First-principles data

| Crystal | Space group | Theory | Result |
|---|---|---|---|
| SrLaFeRuO6 | Pc | r2SCAN+U | mean Sr Bader volume 15.3 Å³; mean La Bader volume 17.5 Å³; mean Fe Bader volume 7.4 Å³; mean Ru Bader volume 10.4 Å³; mean O Bader volume 11.9 Å³ |
| PdRhBa$_4$ | P2$_1$/c | DFT-r2SCAN | mean Ba Bader volume 40.7 Å³; mean Rh Bader volume 47.2 Å³; mean Pd Bader volume 47.4 Å³ |
| Rh$_5$Sc$_2$Te | Pbam | DFT-r2SCAN | mean Sc Bader volume 9.5 Å³; mean Rh Bader volume 17.4 Å³; mean Te Bader volume 18.6 Å³ |
| NbTi$_3$N$_4$ | Pm-3m | DFT-r2SCAN | mean Ti Bader volume 7.9 Å³; mean Nb Bader volume 10.3 Å³; mean N Bader volume 11.2 Å³ |
| AlNi$_{12}$As$_3$ | P4/mmm | DFT-r2SCAN | mean Ni Bader volume 10.9 Å³; mean Al Bader volume 5.1 Å³; mean As Bader volume 13.8 Å³ |
| Al$_9$PdBa | P6$_3$/mmc | DFT-r2SCAN | mean Ba Bader volume 26.0 Å³; mean Pd Bader volume 34.1 Å³; mean Al Bader volume 16.7 Å³ |
| AuPtMg$_4$ | R-3m | DFT-r2SCAN | mean Mg Bader volume 7.4 Å³; mean Pt Bader volume 48.8 Å³; mean Au Bader volume 47.6 Å³ |
| InY$_5$Se$_4$ | I4/m | r2SCAN+rVV10 | mean Y Bader volume 16.4 Å³; mean In Bader volume 38.5 Å³; mean Se Bader volume 32.2 Å³ |
| CsCuBrCl | Cmcm | r2SCAN+rVV10 | mean Cs Bader volume 35.9 Å³; mean Cu Bader volume 15.9 Å³; mean Br Bader volume 37.7 Å³; mean Cl Bader volume 28.1 Å³ |
| Al$_2$Pt$_2$Ca$_3$ | Pbcm | DFT-r2SCAN | mean Ca Bader volume 14.9 Å³; mean Pt Bader volume 38.2 Å³; mean Al Bader volume 19.9 Å³ |
| Eu$_3$LiO$_4$ | Pnma | DFT-r2SCAN | mean Li Bader volume 2.8 Å³; mean Eu Bader volume 17.1 Å³; mean O Bader volume 14.9 Å³ |
| LaCo5P2 | Immm | DFT-r2SCAN | mean La Bader volume 18.7 Å³; mean Co Bader volume 11.7 Å³; mean P Bader volume 14.0 Å³ |
| NbCs$_2$SeBr$_5$ | I4mm | r2SCAN+rVV10 | mean Cs Bader volume 36.2 Å³; mean Nb Bader volume 12.7 Å³; mean Se Bader volume 36.4 Å³; mean Br Bader volume 36.2 Å³ |
| olivine-type nickel(III) phosphate | - | r2SCAN+U | mean Ni Bader volume 8.0 Å³; mean P Bader volume 2.8 Å³; mean O Bader volume 13.1 Å³ |
| Ba3Mg4Ga4 | Immm | DFT-r2SCAN | mean Ba Bader volume 29.9 Å³; mean Mg Bader volume 11.3 Å³; mean Ga Bader volume 43.9 Å³ |
| Re$_3$Pr$_2$B$_6$ | C2/c | DFT-r2SCAN | mean Pr Bader volume 17.4 Å³; mean Re Bader volume 16.2 Å³; mean B Bader volume 9.2 Å³ |